{"formula": "transfer of CH3 from adsorbed Si(CH3)3(OC(CH3)(CHC(CH3)(O))) to the Ir(111) surface to leave adsorbed Si(CH3)2(OC(CH3)(CHC(CH3)(O)))", "xc": "harmonic transition-state theory on RPBE//rev-vdW-DF2", "remark": "the reactant is unbound in this method, so this means little", "log₁₀ of the forward rate constant k_f (s⁻¹) at 200 °C": -6.6, "log₁₀ of the forward rate constant k_f (s⁻¹) at 300 °C": -3.5, "log₁₀ of the forward rate constant k_f (s⁻¹) at 400 °C": -1.3}